When the fourth transition state in the aqueous cleavage of the Ga-O bond of Ga(OH)2(H2O)-OSi(OH)3 (a cluster model of a silicate of Ga) by HF2⁻ (3 further explicit waters, etchant at 1 mol/L, a path on which the metal first binds the new group; at this point: Ga-O breaks) is calculated with ωB97M-V/SMD//B3LYP-D4, the Ga-O WBO (bond to leaving group) is 0.06, the IAO atomic charge at the Ga centre is 1.43 e and the intrinsic atomic orbital (IAO) charge of the departing oxygen is -0.92 e.
We ran ωB97M-V/SMD//B3LYP-D4 on the second activated complex formed when an aqueous HF<sub>2</sub>⁻ ion cleaves the gallium–oxygen bond of the Ga<sub>2</sub>O<sub>3</sub> model compound Ga(OH)F(H<sub>2</sub>O)-OGa(OH)<sub>2</sub>(H<sub>2</sub>O) (3 further explicit waters, etchant at 1 mol/L, a path on which the metal first binds the new group; at this point: Ga-F forms) and found that its Ga-O WBO (bond to leaving group) is 0.45, its IAO atomic charge at the Ga centre is 1.38 e, its intrinsic atomic orbital (IAO) charge of the departing oxygen is -0.84 e and its Wiberg bond order (WBO) of the forming gallium–fluorine bond is 0.14.
When the second transition state in the aqueous cleavage of the Ga-O bond of Ga(OH)2(H2O)-OGa(OH)2(H2O) (a cluster model of Ga2O3) by NH2OH (by its O) (3 further explicit waters, etchant at 1 mol/L, a path on which the metal first binds the new group; at this point: 2 H transfers) is calculated with ωB97M-V/SMD//B3LYP-D4, the Ga-O WBO (bond to leaving group) is 0.64, the IAO atomic charge at the Ga centre is 1.34 e and the intrinsic atomic orbital (IAO) charge of the departing oxygen is -0.96 e.
When the first transition state for Ga–O bond cleavage in Ga(OH)<sub>2</sub>(H<sub>2</sub>O)-OGa(OH)<sub>2</sub>(H<sub>2</sub>O) (Ga<sub>2</sub>O<sub>3</sub> cluster model) by HF in water (3 further explicit waters, etchant at 1 mol/L, a path on which the metal first binds the new group; at this point: Ga-F forms) is calculated with ωB97M-V/SMD//B3LYP-D4, the Ga-O WBO (bond to leaving group) is 0.49, the IAO atomic charge at the Ga centre is 1.39 e, the intrinsic atomic orbital (IAO) charge of the departing oxygen is -0.84 e and the Wiberg bond order (WBO) of the forming gallium–fluorine bond is 0.12.
We ran ωB97M-V/SMD//B3LYP-D4 on the first TS on the Ga–O cleavage pathway for attack of HF together with H<sub>3</sub>O⁺ on the Ga<sub>2</sub>O<sub>3</sub> model cluster Ga(OH)F(H<sub>2</sub>O)-OGa(OH)<sub>2</sub>(H<sub>2</sub>O) in water (3 further explicit waters, etchant at 1 mol/L, its parts already together, a path on which the metal first binds the new group; at this point: Ga-F forms) and found that its Ga-O WBO (bond to leaving group) is 0.47, its IAO atomic charge at the Ga centre is 1.41 e, its intrinsic atomic orbital (IAO) charge of the departing oxygen is -0.81 e and its Wiberg bond order (WBO) of the forming gallium–fluorine bond is 0.09.
We ran ωB97M-V/SMD//B3LYP-D4 on the intermediate in the aqueous cleavage of the Ga-O bond of Ga(OH)2(H2O)-OSn(OH)3 (a cluster model of an oxide of In, Ga, Zn or Sn, such as IGZO or ITO) by HCl (3 further explicit waters, etchant at 1 mol/L, its parts already together, a path on which the metal first binds the new group; at this point: with the bond whole and a new group other than water on the metal) and found that its Ga-O WBO (bond to leaving group) is 0.49, its IAO atomic charge at the Ga centre is 1.23 e, its intrinsic atomic orbital (IAO) charge of the departing oxygen is -0.84 e and its Wiberg bond index of the newly formed Ga–Cl bond is 0.88.
When the Ga(OH)<sub>2</sub>(H<sub>2</sub>O)-OGa(OH)<sub>2</sub>(H<sub>2</sub>O) cluster model of Ga<sub>2</sub>O<sub>3</sub> at the second transition state of Ga–O cleavage by HF(aq) with H<sub>3</sub>O⁺(aq) (3 further explicit waters, etchant at 1 mol/L, its parts already together, a path on which the metal first binds the new group; at this point: Ga-O breaks and H transfer) is calculated with ωB97M-V/SMD//B3LYP-D4, the Ga-O WBO (bond to leaving group) is 0.08, the IAO atomic charge at the Ga centre is 1.38 e and the intrinsic atomic orbital (IAO) charge of the departing oxygen is -0.85 e.
We ran ωB97M-V/SMD//B3LYP-D4 on the intermediate in the aqueous cleavage of the Ga-O bond of Ga(OH)2(H2O)-OIn(OH)2(H2O) (a cluster model of an oxide of In, Ga, Zn or Sn, such as IGZO or ITO) by H2O2 (keeping its O-O bond) (3 further explicit waters, etchant at 1 mol/L, a path on which the metal first binds the new group; at this point: with the bond whole and a new group other than water on the metal) and found that its Ga-O WBO (bond to leaving group) is 0.53, its IAO atomic charge at the Ga centre is 1.37 e and its intrinsic atomic orbital (IAO) charge of the departing oxygen is -0.86 e.